Task: estimate the DFT-r2SCAN result for tetragonal CaAg₂F₈ (space group I422, no. 97).
Answer: largest shear thickness coupling k2 0.0 %, largest clamped film e31f 0.03 C/m² and largest harvesting figure 0.03 GPa

Q: What does r2SCAN+rVV10 and r2SCAN give for monoclinic In₂S₅ (space group Cc, no. 9)?
A: The largest shear thickness coupling k2 is 38.8 %, the largest clamped film e31f is 2.23 C/m² and the largest harvesting figure is 11.6 GPa.

Q: What does r2SCAN+U and HSE06 give for rhombohedral NiIn₂GeO₆ (space group R3, no. 146)?
A: The largest shear thickness coupling k2 is 3.0 %, the largest clamped film e31f is 0.43 C/m² and the largest harvesting figure is 1.8 GPa.

Q: What does DFT-r2SCAN give for rhombohedral rubidium bromate (RbBrO₃) (space group R3m, no. 160)?
A: The largest shear thickness coupling k2 is 10.6 %, the largest clamped film e31f is 0.16 C/m² and the largest harvesting figure is 0.45 GPa.

Task: estimate the DFT-r2SCAN result for CaAg2GeS4 (space group I222).
Answer: largest shear thickness coupling k2 22.3 %, largest clamped film e31f 0.98 C/m² and largest harvesting figure 6.3 GPa

Task: estimate the DFT-r2SCAN result for trigonal MgZnS₂ (space group P3m1, no. 156).
Answer: largest shear thickness coupling k2 3.7 %, largest clamped film e31f 0.36 C/m² and largest harvesting figure 1.9 GPa

Q: What does r2SCAN+rVV10 and r2SCAN give for cubic Cs₃BiO₃ (space group P2₁3, no. 198)?
A: The largest shear thickness coupling k2 is 0.9 %, the largest clamped film e31f is 0.09 C/m² and the largest harvesting figure is 0.11 GPa.

Q: What does r2SCAN+rVV10 and r2SCAN give for NH4NaPO3F·H2O (space group Pc)?
A: The largest shear thickness coupling k2 is 3.3 %, the largest clamped film e31f is 0.24 C/m² and the largest harvesting figure is 1.2 GPa.

Q: What does DFT-r2SCAN give for trigonal LaPtSbO₆ (space group P312, no. 149)?
A: The largest shear thickness coupling k2 is 2.1 %, the largest clamped film e31f is 0.58 C/m² and the largest harvesting figure is 2.8 GPa.

Q: What does r2SCAN+rVV10 and r2SCAN give for MgZnTe2 (space group Pmc21)?
A: The largest shear thickness coupling k2 is 0.6 %, the largest clamped film e31f is 0.13 C/m² and the largest harvesting figure is 0.2 GPa.

Task: estimate the r2SCAN+rVV10 and r2SCAN result for rhombohedral Cd₄SeS₃ (space group R3m, no. 160).
Answer: largest shear thickness coupling k2 4.7 %, largest clamped film e31f 0.35 C/m² and largest harvesting figure 1.5 GPa

Q: What does r2SCAN+U and HSE06 give for triclinic MnInCr₂O₆ (space group P1, no. 1)?
A: The largest shear thickness coupling k2 is 4.4 %, the largest clamped film e31f is 0.89 C/m² and the largest harvesting figure is 7.5 GPa.